Computed values

a freestanding ZrO$_{2}$ membrane with (001) faces and 6 cation layers, derived from the tetragonal P42/nmc polymorph (indexed on a 3.6 × 3.6 × 5.2 Å cell, with 1 × (3 O replaced by 2 N) on each face per 26 Å² cell) was studied in r²SCAN+rVV10 (remark: not checked against measurements; the bare film is only metastable; it may have no barrier to the lower form; only metastable), where its ΔE$_{rxn}$ for the bare film reacting with NH$_{3}$ to release H$_{2}$O, per 3 O exchanged for 2 N (negative = exothermic) equals 6.398 eV and its ionisation energy change ΔIE from the bare film (bulk band-edge reference, two-face average) equals -1.98 eV.
Within one-shot HSE06 on r²SCAN+rVV10 orbitals and geometries, a freestanding Hf$_{0.5}$Zr$_{0.5}$O$_{2}$ membrane with (100) faces and 8 cation layers, derived from the tetragonal P42/nmc polymorph (indexed on a 3.6 × 3.6 × 5.2 Å cell, Hf and Zr in alternate planes, with 1 × (O replaced by 2 F) on each face per 37 Å² cell) (remark: not checked against measurements; the bare film is only metastable; it may have no barrier to the lower form; only metastable) is found to have an E$_{sub}$ per substitution of 2 F for one O on the pristine slab, using HF and producing H$_{2}$O (negative when energetically favoured) of -3.087 eV and an ionisation energy change ΔIE from the bare film (bulk band-edge reference, two-face average) of 1.15 eV.
a freestanding (001)-oriented HfO$_{2}$ thin film 6 cation layers thick, cut from the ferroelectric orthorhombic Pca2_1 phase (polar axis c, with 1 × (O replaced by 2 F) on each face per 26 Å² cell, faces named by its polarization as cut) was studied in r²SCAN+rVV10 (remark: not checked against measurements; the film left that phase as it relaxed, and what it became depends on the search; rough, as the bare film leaves this phase), where its E$_{sub}$ per substitution of 2 F for one O on the pristine slab, using HF and producing H$_{2}$O (negative when energetically favoured) equals -2.960 eV.